Computed values

Task: estimate the vdW-DF2 result for orthorhombic VNO2F6 (Cmmm) (at p = 4 GPa).
Answer: calculated smallest direct gap 2.829 eV

Q: What does DFT (PBEsol) give for tetragonal HfAsBi (P4/nmm)?
A: The volume is 23 Å³/atom.

Q: What does DFT (PBEsol) give for orthorhombic Pb4GeSn3 (Cmm2)?
A: The energy of formation is 0.2 eV/atom.

Q: What does DFT (PBEsol) give for tetragonal SiC (P42/mnm) (-1% strain applied along the [100] axis)?
A: The energy relative to the unstrained cell is 1.034 meV/atom and the uniaxial stress, positive in tension is -2.997 GPa.

Q: What does DD-RSH-CAM give for monoclinic ScYSrTe4 (P2/m) (ε_biax = +1.6% in the (001) plane)?
A: The calculated smallest direct gap is 1.623 eV.

Task: estimate the SOGGA result for orthorhombic AgSbSe (Pnma).
Answer: volume 28 Å³/atom

Q: What does M06-HF give for monoclinic SnCdS2 (C2/m)?
A: The calculated smallest direct gap is 4.512 eV.

Task: estimate the BEEF-vdW result for orthorhombic Pt3Cs2Se4 (Fmmm).
Answer: energy of formation -0.7 eV/atom